Calculated properties

We ran HSE03 on the (001) surface of YAgSe2 [P212121] (13.6 Å film) and found that its electron affinity is 4.34 eV.
When the (10$\bar{1}$1) facet of RaCa$_2$Sb$_2$ [P$\bar{3}$m1] (t$_{film}$ = 11.9 Å) is calculated with SCAN, the electron affinity is 1.97 eV.
We ran vdW-DF3-opt1 on the (100) facet of β-bismuth(III) fluoride (t$_{film}$ = 6.5 Å) and found that its electron affinity is 3.21 eV.
When the (100) facet of ordered Mg$_{0.2}$Cd$_{0.2}$Zn$_{0.6}$Te [Imm2] (t$_{film}$ = 8.8 Å) is calculated with WC, the electron affinity is 3.38 eV.
When a nanosheet of AsP$_5$ [Cm] (2-layer stack) is calculated with r2SCAN+D3(BJ) (remark: doubtful), the electron affinity is 4.33 eV.
We ran HSE on the (11$\bar{2}$0) facet of ordered BaZnSi$_{0.5}$Sn$_{0.5}$ [P$\bar{6}$m2] (t$_{film}$ = 9.0 Å) and found that its electron affinity is 2.82 eV.
When the (100) facet of MgAg$_2$GeO$_4$ [I$\bar{4}$] (t$_{film}$ = 7.5 Å) is calculated with r²SCAN, the electron affinity is 5.16 eV.
When the (11-20) surface of MgCdZn2Te4 [R3m] (4.4 Å film) is calculated with GGA-PBEsol, the electron affinity is 3.15 eV.
When the point defect Ni$_{\mathrm{Li}}$ in a sheet of LiH$_2$N (12.5% Ni doping) is calculated with v2-sregTM, the electron affinity is 1.82 eV.
We ran HSE on the (001) facet of Ba$_2$GeO$_4$ (dibarium germanate) [I4/mmm] (t$_{film}$ = 6.5 Å) and found that its electron affinity is 0.75 eV.
When the (001) surface of Li2O [P42/mnm] (18.4 Å film) is calculated with HISS, the electron affinity is 1.22 eV.
We ran GGA-PBEsol on the (10$\bar{1}$0) facet of Ba$_3$Se$_2$Po [P$\bar{3}$m1] (t$_{film}$ = 12.3 Å) and found that its electron affinity is 2.70 eV.